Task: estimate the rev-vdW-DF2 result for SiH3Cl adsorbed on Si-terminated C54-TiSi2(111) precovered with 15.4 F per nm² (1.36 nm² cell) (remark: the surface itself rearranges; the layer rearranges into a lower form than its reference; the layer has a lower arrangement that the search missed; may include a further rebuilding of the surface).
Answer: Si-H bond length within the adsorbate 1.49 Å and Si-Cl bond length within the adsorbate 2.07 Å

Task: estimate the HSE06 ΔSCF on r2SCAN+rVV10 geometries result for a P atom (bonded to 3 H, and to Al of the surface) of intact adsorbed PH3 on bare amorphous Al2O3 (coverage 0.90 per nm²) (remark: not checked against measurements; one small patch, and a learned potential made the glass).
Answer: core-level P 2p3/2 binding-energy shift (relative to P bonded to 3 H in gaseous PH3) 0.98 eV

Q: What does ωB97X-D3(BJ) give for gaseous TaCl4(NiPr2)⁻ (doublet, anion of: tetrachloro(diisopropylamido)tantalum)?
A: The Hirshfeld charge on the Ta atom is 0.46 e, the least positive Hirshfeld charge on one Cl atom is -0.35 e, the most positive Hirshfeld charge on one Cl atom is -0.27 e, the Hirshfeld charge on the diisopropylamido ligand is -0.18 e, the Hirshfeld spin population on the Ta atom is 0.78 and the lowest Hirshfeld spin population on one Cl atom is 0.04.

Task: estimate the HSE06-D3(BJ)//r2SCAN+rVV10 result for the etch step (*Si)2Si(OH)2 + H2O(g) + H2O(g) → (*Si)Si(OH)3 + *SiH + H2O(g) (H2O breaking the Si-Si back bond, with a second H2O as the proton's relay; once the site has reacted with 1 H2O) on Si0.5Ge0.5(100)-(2×1), with one H on each dimer atom (at the Si that starts bonded to O at 1.64, O at 1.65, Si at 2.36 and Si at 2.36 Å, whose 2.36 Å bond breaks, 1.22 nm² cell) (remark: its k-points omit Γ, so the gap may be too wide; one random arrangement of the alloy).
Answer: lowest unoccupied level of the slab (after the step, with any gaseous product gone, relative to vacuum) -3.16 eV

Task: estimate the r2SCAN on r2SCAN+rVV10 geometries result for a B atom (in B2H5; bonded to 3 H and B, and to 3 W of the surface) of the adsorbed product of the step B2H6 → H* + B2H5* (B2H6 dissociates at its B-H bond) on bare (110)-oriented tungsten surface (θ = 0.88 nm⁻²) (remark: the product may have lower forms).
Answer: Bader charge of B (ground state) 0.69 e, Bader charge of B (with the core hole, counting its charge) -0.70 e and adsorbate's gain of Bader electrons with the core hole (which overstates the charge transfer) 1.06

Q: What does DFT (r2SCAN) give for a (V_O + 2H) defect near the interface of orthorhombic Hf₀.₅Zr₀.₅O₂(100) on an amorphous Al₂O₃ layer (at a depth of 0.7 Å in amorphous Al₂O₃ from interface 1) (remark: one site in one model; shallow levels aren't counted; the passivant doesn't stay bonded at the defect)?
A: The stable charge with the Fermi level at the VBM of orthorhombic Hf0.5Zr0.5O2 is 4 e and the stable charge with the Fermi level at the CBM of orthorhombic Hf0.5Zr0.5O2 is 0.00 e.

Task: estimate the r2SCAN+rVV10 result for a (001)-oriented ferroelectric KNbO₃ film (P4mm) sandwiched between short-circuited cobalt-terminated CoAl(001) electrodes (16 cation planes thick, ending in NbO2 below and KO above, CsCl-type CoAl strained to fit the film, abrupt single-domain model, polarized toward the top interface, reached by spontaneous reversal from the opposite polarity) (remark: the same calculation in HSE06 missed its lab check; sensitive to the k-mesh; carriers spilled into the film in r2SCAN+rVV10, so barriers and fields reflect a pinned band edge, not the interface).
Answer: electron barrier (interface that the polarization points away from) 0.40 eV, electron barrier (interface that the polarization points toward) -0.16 eV, hole barrier (interface that the polarization points away from) 1.58 eV and hole barrier (interface that the polarization points toward) 2.13 eV

Task: estimate the PBEsol ΔSCF on HSE06 geometries result for a Ga atom (bonded to 3 N at 1.93 to 1.96 Å; 1.9 Å from the defect's centre; 4.4 Å into the GaN from the interface) (the lower in binding energy of 2 such) at an N vacancy (charge +1; 3.4 Å into the GaN from the interface) in a stack of GaN(11̄00) with an overlayer of SiO₂ (remark: atoms' shifts narrowly missed their lab check; one small model of the interface).
Answer: core-level Ga 2p binding-energy shift (relative to the same atom without the defect) 0.43 eV, initial-state part of the Ga 2p shift (relative to the same atom without the defect) 0.84 eV and final-state (screening) part of the Ga 2p shift (relative to the same atom without the defect) -0.41 eV

Task: estimate the rev-vdW-DF2 result for a single W-for-Ti substitution 0.4 Å under the mixed Si–Ti termination of TiSi(210) (axis convention b < c < a) (remark: not fully relaxed).
Answer: height of W above the clean surface's top atoms -0.62 Å, displacement of W from the lattice site 0.21 Å, distance from W to the nearest Si 2.42 Å, distance from W to the nearest Ti 2.74 Å, Bader charge of W -0.04 e and largest displacement of a host atom 0.09 Å

Task: estimate the r2SCAN+rVV10 result for an initially uncovered monoclinic-phase WO₃ (001) facet following adsorption of 5.5 HBr per square nanometre (1.08 nm² surface cell).
Answer: mean Bader charge (added Br bonded to 1 W) -0.48 e and mean Br-W bond length (added Br bonded to 1 W) 2.596 Å

Q: What does LAK ΔSCF on r2SCAN geometries give for an O atom (neighbours Ga at 1.80 Å (which has 4 O), Ga at 1.82 Å (4 O), Zn at 1.97 Å (5 O)) in amorphous Ga-Zn oxide (Ga:Zn = 5:1) (defect-free, quenched sample 7) (remark: not checked against measurements; a learned potential made the glass)?
A: The core-level O 1s binding-energy shift (relative to its element's mean in the defect-free film) is -0.34 eV.

Q: What does r2SCAN on r2SCAN+rVV10 geometries give for a P atom (in a molecule with no bond to the surface; bonded to 4 O) of intact adsorbed PO(OMe)3 on α-cristobalite SiO₂(101) slab with single (Q3) silanols at a coverage of 4.9 nm⁻² (θ = 0.61 nm⁻²)?
A: The Bader charge of P (ground state) is 3.74 e, the Bader charge of P (with the core hole, counting its charge) is 3.52 e and the adsorbate's gain of Bader electrons with the core hole (which overstates the charge transfer) is 0.07.